When a neutral Zn vacancy (V_Zn) (site 2 of 3) in Zn₄AgBa₂Ge₃ [P4̄m2, #115] (40-atom simulation cell, with respect to the elemental phases) is calculated with DFT (PBEsol), the E_f is 0.96 eV. When a neutral Ca antisite on the Zn site (Ca_Zn) in Zn₂CaP₂ [P3̄m1, #164] (30-atom simulation cell, with respect to the elemental phases) is calculated with DFT (r2SCAN), the E_f is -0.23 eV.